First-principles data

According to PBE, a C49 ZrSi2(001) slab (t_film = 3.7 Å) (remark: doubtful) has a near-Fermi-level density of states (DOS, window half-width ≈ 0.2 eV) of 0.558 states/eV per atom.
According to rev-vdW-DF2, a (110) surface slab of RuAl intermetallic (film thickness ~12 Å) has a near-Fermi-level density of states (DOS, window half-width ≈ 0.2 eV) of 0.886 states/eV per atom.
At the PBE level, a (001) slab of iron boride FeB (Cmcm, orthorhombic) (t_film = 5.9 Å) shows a near-Fermi-level density of states (DOS, window half-width ≈ 0.2 eV) of 0.765 states/eV per atom, a spin polarization near the Fermi level of -50.62 % and a largest atomic spin magnetic moment of 1.683 Bohr magnetons.
According to PBE, a B2 CoFe(110) slab (t_film = 8.0 Å) has a near-Fermi-level density of states (DOS, window half-width ≈ 0.2 eV) of 0.655 states/eV per atom, a spin polarization near the Fermi level of -59.88 % and a largest atomic spin magnetic moment of 2.890 Bohr magnetons.
According to PBEsol, the (100) surface of TaMnGe4 (C2/m) (12.2 Å film) has a near-Fermi-level density of states (DOS, window half-width ≈ 0.2 eV) of 0.541 states/eV per atom, a spin polarization near the Fermi level of 7.57 % and a largest atomic spin magnetic moment of 1.686 Bohr magnetons.
At the PBE+D3 level, a (100) slab of Au3CuSn4 intermetallic (C2/m, monoclinic) (t_film = 5.4 Å) shows a near-Fermi-level density of states (DOS, window half-width ≈ 0.2 eV) of 0.479 states/eV per atom.
According to PBEsol, a (10-10) film of ScAgGe (about 8 Å thick (on the ordered crystal's own axes)) has a near-Fermi-level density of states (DOS, window half-width ≈ 0.2 eV) of 0.532 states/eV per atom.
According to PBE, ordered NiP0.5As0.5 (P-6m2, hexagonal) has a near-Fermi-level density of states (DOS, window half-width ≈ 0.2 eV) of 0.495 states/eV per atom and an average Fermi velocity of 5.572 10⁵ m/s.
At the PW91 level, a tetragonal rutile VO2(100) slab (t_film = 9.1 Å) shows a near-Fermi-level density of states (DOS, window half-width ≈ 0.2 eV) of 0.377 states/eV per atom, a spin polarization near the Fermi level of 99.35 % and a largest atomic spin magnetic moment of 1.341 Bohr magnetons.
At the PBE level, a (110) slab of Mg2AgZn intermetallic (Fm-3m, cubic) (t_film = 11.7 Å) (remark: doubtful) shows a near-Fermi-level density of states (DOS, window half-width ≈ 0.2 eV) of 0.323 states/eV per atom.
According to PBEsol, an ordered Ta0.5Nb0.5P(010) slab (Pmm2, orthorhombic) (t_film = 14.9 Å) has a near-Fermi-level density of states (DOS, window half-width ≈ 0.2 eV) of 0.395 states/eV per atom.
According to PBE, a (11-20) surface slab of SrLa intermetallic (roughly 8 Å in thickness, outermost Sr sites occupied by Ca) has a near-Fermi-level density of states (DOS, window half-width ≈ 0.2 eV) of 1.874 states/eV per atom.
According to LDA, a (010) slab of Fe3CoPdNi intermetallic (Amm2, orthorhombic) (t_film = 7.1 Å) has a near-Fermi-level density of states (DOS, window half-width ≈ 0.2 eV) of 1.076 states/eV per atom, a spin polarization near the Fermi level of -62.98 % and a largest atomic spin magnetic moment of 2.864 Bohr magnetons.
According to PBEsol, CuIn4 intermetallic (Ccce, orthorhombic) (remark: doubtful) has a near-Fermi-level density of states (DOS, window half-width ≈ 0.2 eV) of 0.358 states/eV per atom.
According to PBEsol, a (110) slab of LiAg2Cd intermetallic (Fm-3m, cubic) (t_film = 4.6 Å) (remark: doubtful) has a near-Fermi-level density of states (DOS, window half-width ≈ 0.2 eV) of 0.366 states/eV per atom.
According to PBEsol, the (100) surface of WMoSi4 (Cmmm) (6.8 Å film) has a near-Fermi-level density of states (DOS, window half-width ≈ 0.2 eV) of 0.650 states/eV per atom.
According to PBEsol, a (11-20) slab of tantalum tungsten nitride TaWN2 (P-6m2, hexagonal) (t_film = 8.7 Å) has a near-Fermi-level density of states (DOS, window half-width ≈ 0.2 eV) of 0.357 states/eV per atom.
At the r2SCAN level, an orthorhombic NiGe(100) slab (Pnma, orthorhombic) (t_film = 5.3 Å) (remark: doubtful) shows a near-Fermi-level density of states (DOS, window half-width ≈ 0.2 eV) of 0.594 states/eV per atom.
According to rVV10, a fct CoPt(110) slab (t_film = 5.7 Å) has a near-Fermi-level density of states (DOS, window half-width ≈ 0.2 eV) of 1.500 states/eV per atom, a spin polarization near the Fermi level of -67.25 % and a largest atomic spin magnetic moment of 2.053 Bohr magnetons.
According to PBE, ordered MnPS1.5Te1.5 (Cm, monoclinic) has a near-Fermi-level density of states (DOS, window half-width ≈ 0.2 eV) of 0.299 states/eV per atom, a spin polarization near the Fermi level of 43.90 % and a largest atomic spin magnetic moment of 4.410 Bohr magnetons.
At the PBEsol level, a Hf5C2N3(110) slab (I4/mmm, tetragonal) (t_film = 6.8 Å) shows a near-Fermi-level density of states (DOS, window half-width ≈ 0.2 eV) of 0.231 states/eV per atom.
According to PBEsol, a (001) surface slab of W2Mo intermetallic (roughly 14 Å in thickness, outermost W sites occupied by Nb) has a near-Fermi-level density of states (DOS, window half-width ≈ 0.2 eV) of 0.936 states/eV per atom.
According to LDA, the (010) surface of TaNbCN (Cm) (9.0 Å film) has a near-Fermi-level density of states (DOS, window half-width ≈ 0.2 eV) of 0.580 states/eV per atom.
According to PBEsol, GdLi (Pm-3m) (remark: doubtful) has a near-Fermi-level density of states (DOS, window half-width ≈ 0.2 eV) of 1.503 states/eV per atom and a spin polarization near the Fermi level of -25.56 %.